First-principles data

Calculations on a substitutional Au impurity at the Fe site (AuFe) in Ni₅Fe [Amm2] (1 in 6) with DFT (r2SCAN) yield an electronic DOS in a window of about ±0.4 eV centered on the Fermi energy of 1.063 states/eV per atom, a spin polarization near the Fermi level of -71.87 %, a total spin moment m_s of the cell of 35.5 Bohr magnetons and a max. atomic spin moment m_s of 3.078 Bohr magnetons.
With HSEsol, we obtain for ordered Sn₀.₆Ge₀.₄ [C2] an electronic DOS in a window of about ±0.4 eV centered on the Fermi energy of 0.057 states/eV per atom.
With DFT (r2SCAN), we obtain for a substitutional Ga impurity at the Si site (GaSi) (6-fold site) in Ni₄ZrSc₂Si₄ [Immm] (1 in 16) an electronic DOS in a window of about ±0.4 eV centered on the Fermi energy of 0.503 states/eV per atom.
Calculations on a substitutional Ir impurity at the Pt site (IrPt) (site 2 of 4) in Pt₈Y₃Ca [P3m1] (1 in 24) with DFT (r2SCAN) yield an electronic DOS in a window of about ±0.4 eV centered on the Fermi energy of 0.599 states/eV per atom.
With hybrid DFT (HSE06), we obtain for a substitutional Nb impurity at the U site (NbU) in CoUBa₂O₆ [Fm-3m] (1 in 4) (remark: doubtful) an electronic DOS in a window of about ±0.4 eV centered on the Fermi energy of 0.170 states/eV per atom and a spin polarization near the Fermi level of -99.85 %.
With GFN1-xTB (tight binding), we obtain for the neutral S self-interstitial (Sᵢ) in Pt₅S₃Se₆Te [P3m1] (45-atom cell) an electronic DOS in a window of about ±0.4 eV centered on the Fermi energy of 0.290 states/eV per atom.
With OFR2, we obtain for a neutral H interstitial in Y10Sn3As3 [P-62m] (32-atom cell) an electronic DOS in a window of about ±0.4 eV centered on the Fermi energy of 0.685 states/eV per atom.
With DFT (PBEsol), we obtain for a substitutional O impurity at the C site (O_C) in Au₂V₄CN [P-3m1] (1 in 4) an electronic DOS in a window of about ±0.4 eV centered on the Fermi energy of 0.668 states/eV per atom.
Calculations on a neutral vacant Au site (VAu) (site 3 of 5) in Au₅Ta [Amm2] (36-atom cell) with DFT (r2SCAN) yield an electronic DOS in a window of about ±0.4 eV centered on the Fermi energy of 0.486 states/eV per atom.
Calculations on V₅S₈ [C2/m] with DFT (r2SCAN) (remark: doubtful: the cells may be in different spin or electronic states, so their differences needn't come from the stated change) yield an electronic DOS in a window of about ±0.4 eV centered on the Fermi energy of 0.428 states/eV per atom.
With DFT-LDA, we obtain for a neutral vacant Al site (VAl) in Al₂BaSi₂ [I4/mmm] (25-atom cell) an electronic DOS in a window of about ±0.4 eV centered on the Fermi energy of 0.371 states/eV per atom.
Calculations on a substitutional Br impurity at the O site (BrO) (4-fold site) in T′-CuLa₂O₄ (5% Br) with DFT (PBEsol) yield an electronic DOS in a window of about ±0.4 eV centered on the Fermi energy of 0.129 states/eV per atom.
With WC, we obtain for MoW₂Ta₃ [P4/mmm] an electronic DOS in a window of about ±0.4 eV centered on the Fermi energy of 0.764 states/eV per atom.
With r2SCAN+D3(BJ)-ATM, we obtain for a substitutional W impurity at the Pd site (WPd) in C11b PdTi₂ (1 in 9) an electronic DOS in a window of about ±0.4 eV centered on the Fermi energy of 0.737 states/eV per atom.
With DFT (r2SCAN), we obtain for AlCuMg₁₄ [P-6m2] an electronic DOS in a window of about ±0.4 eV centered on the Fermi energy of 0.321 states/eV per atom.
With OFR2, we obtain for L12 Ni₃Ge an electronic DOS in a window of about ±0.4 eV centered on the Fermi energy of 0.674 states/eV per atom.
Calculations on a substitutional Sn impurity at the Pd site (SnPd) in Pd₂Ta [Immm] (1 in 18) with HISS yield an electronic DOS in a window of about ±0.4 eV centered on the Fermi energy of 0.395 states/eV per atom.
With HSE06+D3(BJ), we obtain for a substitutional Zr impurity at the Hf site (ZrHf) (site 2 of 3) in Hf₃S₄Te₂ [P3m1] (1 in 12) an electronic DOS in a window of about ±0.4 eV centered on the Fermi energy of 0.147 states/eV per atom.
Calculations on Zr₂Hf₃CN₄ [C2/m] with MS0 yield an electronic DOS in a window of about ±0.4 eV centered on the Fermi energy of 0.268 states/eV per atom.
Calculations on neutral Co on the Ni site (CoNi) (next to 4 Co, 4 Ni and 4 Pt) in Ni₂Pt₂Co [I4mm] (25-atom cell) with EV93 yield an electronic DOS in a window of about ±0.4 eV centered on the Fermi energy of 1.180 states/eV per atom, a spin polarization near the Fermi level of -56.56 %, a total spin moment m_s of the cell of 20.58 Bohr magnetons and a max. atomic spin moment m_s of 1.915 Bohr magnetons.
Calculations on Nb₃Ta₂C₂N₃ [P3m1] with optB88-vdW yield an electronic DOS in a window of about ±0.4 eV centered on the Fermi energy of 0.449 states/eV per atom.
With HISS, we obtain for neutral P on the Sn site (PSn) in SnBa₄P [P4/mmm] (24-atom cell) an electronic DOS in a window of about ±0.4 eV centered on the Fermi energy of 0.461 states/eV per atom.
With hybrid DFT (HSE06), we obtain for a substitutional Mo impurity at the Ta site (MoTa) (next to 3 Ge, 5 Si, 2 Ta and 2 Ti) in Ti₆Ta₂Si₅Ge₃ [Pm] (1 in 4) an electronic DOS in a window of about ±0.4 eV centered on the Fermi energy of 0.409 states/eV per atom.
Calculations on a substitutional Bi impurity at the Sb site (BiSb) in LaMg₈Sb₆ [R-3] (1 in 12) with r2SCAN+SOC yield an electronic DOS in a window of about ±0.4 eV centered on the Fermi energy of 0.224 states/eV per atom.